Formula  Symmetry  Method  Remark  Result
Sn₃Si₄Ge₇  R3m, rhombohedral  LDA+SOC  doubtful: it includes the strain energy of another functional's geometry  formation energy 0.08 eV per atom
Rb₂LiSb  F4̄3m, cubic  r2SCAN+D3(BJ)  -  calculated band gap 1.58 eV